DFT results

- HfS2:Cl (space group P-3m1) with Cl substituting 1.04% of S, [Cl_S] = 3.1×10²⁰ cm⁻³, layered bulk crystal, periodic neutral dopants, pristine r2SCAN+rVV10 cell, no SOC: r2SCAN on r2SCAN+rVV10 geometries (remark: the same calculation in HSE06 missed its lab check) m*_opt (undoped host, rigid bands, same electron concentration) 0.668 mₑ, bare plasma energy for the same number of electrons in the rigid bands of the undoped host 0.800 eV
- As-doped Si3Ge (P-4m2, 1.04% of Si sites substituted, 3.8×10²⁰ cm⁻³), long-range-ordered alloy, q = 0 dopant with periodic images, nearest neighbors 2 Si and 2 Ge, r2SCAN lattice of the undoped host, site point group mm2, no SOC: DFT-r2SCAN (remark: the same calculation in HSE06 missed its lab check; another form is close in energy, and other methods may prefer it; the sampled k-points may miss some valleys) m*_opt (undoped host + jellium, same electron concentration) 0.432 mₑ, unscreened Drude plasma energy with the dopants replaced by jellium at the same free-electron density 1.10 eV
- 2H-WS2 (P63/mmc) with N on 1% of the S sites (3.7×10²⁰ cm⁻³), bulk layered crystal, periodic array of neutral dopants, at the undoped r2SCAN+rVV10 lattice, no spin-orbit coupling: TASK on r2SCAN+rVV10 geometries (remark: the same calculation in HSE06 missed its lab check) m_opt (pristine host, rigid-band model, equal hole density) 0.686 mₑ, unscreened plasma energy of the undoped host in the rigid-band approximation at the same hole concentration 0.860 eV
- F-substituted α-Ga2O3 (R-3c) ([F] = 1.3×10²¹ cm⁻³, 2.08% of O sites), periodically repeated neutral dopants, lattice constants fixed at the undoped r2SCAN values, no SOC: DFT-r2SCAN (remark: the same calculation in HSE06 missed its lab check) m*_opt (undoped host, rigid bands, same electron concentration) 0.438 mₑ, bare plasma energy for the same number of electrons in the rigid bands of the undoped host 2.02 eV
- BAs (F-43m) with a substitutional germanium concentration of 1.1×10²¹ cm⁻³ (3.12% of the arsenic sublattice), periodically repeated neutral dopants, lattice constants fixed at the undoped r2SCAN values, no SOC: DFT-r2SCAN (remark: the same calculation in HSE06 missed its lab check) m_opt (pristine host, rigid-band model, equal hole density) 0.347 mₑ, unscreened plasma energy of the undoped host in the rigid-band approximation at the same hole concentration 2.13 eV
- P-4m2 phase of GaAlAs2 in which silicon substitutes for 12.5% of the aluminum atoms (1.4×10²¹ dopants per cm³), chemically ordered alloy, periodic neutral impurities, r2SCAN lattice of the undoped host, spin-orbit coupling neglected: TASK on r2SCAN geometries (remark: the same calculation in HSE06 missed its lab check; the sampled k-points may miss some valleys) m*_opt (undoped host + jellium, same electron concentration) 0.377 mₑ, unscreened Drude plasma energy with the dopants replaced by jellium at the same free-electron density 2.24 eV
- Mg_B-doped cubic BN (F-43m) at 6.25% B-site occupancy (5.3×10^21 cm^-3), periodically repeated neutral dopants, lattice constants fixed at the undoped r2SCAN values, no SOC: LAK on r2SCAN geometries (remark: the same calculation in HSE06 missed its lab check) m_opt (pristine host, rigid-band model, equal hole density) 0.752 mₑ, unscreened plasma energy of the undoped host in the rigid-band approximation at the same hole concentration 3.12 eV